LaRuPbSi (space group No. 11), +2% axial strain in the [010] direction
functional: DFT-r2SCAN
lattice constant a: 4.530 Å
b lattice parameter: 4.504 Å
length of lattice vector c: 9.073 Å
calculated density: 8.713 g/cc
average nearest-neighbour interatomic distance: 2.631 Å
minimum first-shell coordination distance d_min of Si: 2.368 Å